Simulation summary

Zr6Ti10PN15 (C222, #21) was studied in DFT-PBEsol, where its electronic density of states near the Fermi level (within about 0.4 eV) equals 0.413 states/eV per atom. Within PET-OMat-S (machine-learned potential), Fe-site Ni in Y2Mn3FeSi4 (P-4m2, #115) (1/4 substitution) is found to have a substitutional energy of -0.3 eV. A (010) slab of ZrTe2 (C2/m, #12) (slab thickness = 3.9 Å) was studied in DFT-r2SCAN, where its surface formation energy equals 0.4 J/m^2. O-site Br (3-fold site) in LuSeO3F (P21/m, #11) (1/12 substitution) was studied in HISS, where its calculated widest gap in the density of states around E_F equals 3.080 eV, its calculated energy separation between the highest filled and lowest empty states equals 3.080 eV and its total spin magnetic moment of the cell equals 1 μB. A two-dimensional crystal of Sn3Se4 was studied in DFT (LDA), where its electronic density of states near the Fermi level (within about 0.4 eV) equals 0.487 states/eV per atom. A neutral vacant O site (site 3 of 3) in BaSn2O3 (Pca21, #29) (pure-element reservoirs, 24-atom supercell) was studied in DFT-PBEsol, where its energy of formation equals 3.9 eV. A (110)-oriented film of Sr2CaMg3 (thickness ≈ 9 Å, indices referred to the ordered cell, Ba substituted for the outermost Ca) was studied in EV93, where its workfunction equals 2.5 eV. Within DFT-HSE06, a (10-10) slab of Mn2Ge (P63/mmc, #194) (slab thickness = 7.1 Å) (remark: doubtful) is found to have a workfunction of 3.9 eV. Within PBEsol+D3(BJ), a neutral As vacancy (next to 2 Al and 2 Ga) in GaAlBAs3 (Imm2) (54-atom cell) is found to have a calculated energy separation between the highest filled and lowest empty states of 0.000 eV. Within r2SCAN+D3(BJ)-ATM, a two-dimensional crystal of GeAsSe (C2/m, #12) (5-layer slab) is found to have an electron affinity χ of 4.3 eV. Within HSEsol, Pb6Se5Te (P-3m1, #164) is found to have a calculated min. direct gap of 0.782 eV. A (11-20) slab of ScCo2ZnGe2 (P-3m1, #164) (slab thickness = 4.0 Å) was studied in DFT-PBEsol, where its workfunction equals 4.5 eV. The (001) surface of TiTaGe (I4/mmm) (14.1 Å film) was studied in r2SCAN+SOC, where its electronic density of states near the Fermi level (within about 0.2 eV) equals 0.595 states/eV per atom. Within DFT-PBEsol, P substituting for Se in CoSe (R3m) (1 in 15) is found to have a substitutional energy of -0.4 eV. Within DFT-r2SCAN, AsS2 (P21, #4) (remark: doubtful: it includes the strain energy of another functional's geometry) is found to have a heat of formation of -0.1 eV per atom. A (11-20) slab of KIrS2 (R-3m, #166) (slab thickness = 7.4 Å) was studied in HSEsol, where its ionisation energy equals 4.2 eV. Within PET-OMAD-S (machine-learned potential), a neutral Nb vacancy (site 1 of 2) in HfNb2WN2 (P4mm) (24-atom cell, from the pure elements) is found to have an energy of formation of 2.7 eV. Within r2SCAN+SOC, Ca3Pd2Au (Cmmm, #65) is found to have a mean atomic volume of 22 A^3/atom. In substituting for Au in Ni2AuSe3 (P-3m1) (1 in 6) was studied in MACE-MPA-0 (machine-learned potential), where its substitutional energy equals -1.0 eV. Within rVV10, Ti2MnTe6 (C2/m) is found to have a K_0 of 32 GPa. Within DFT-r2SCAN, a neutral vacant Nb site in NbVRu2 (P4/mmm, #123) (32-atom host supercell) is found to have an electronic density of states near the Fermi level (within about 0.4 eV) of 0.888 states/eV per atom. Zr2Ru3In (P4/mmm, #123) was studied in optB88-vdW, where its electronic density of states near the Fermi level (within about 0.4 eV) equals 0.410 states/eV per atom. Within r2SCAN+rVV10, a neutral vacant Mn site in rhodochrosite (MnCO3) (R-3c, #167) (40-atom host supercell) is found to have a calculated widest gap in the density of states around E_F of 2.076 eV and a calculated energy separation between the highest filled and lowest empty states of 0.000 eV. Experimentally, undoped ZnSnO3 (R3c) has a band gap of 3.4 eV. Within DFT-HSE06, Zn-site W in LN-type ZnSnO3 (1/8 substitution) (remark: doubtful: the moment doesn't fit the electron count, so bands are partly filled on this k-mesh) is found to have a calculated widest gap in the density of states around E_F of 2.726 eV, a calculated energy separation between the highest filled and lowest empty states of 0.000 eV, a total spin magnetic moment of the cell of 3 μB and a largest local spin magnetic moment μ_spin of 1.657 μB.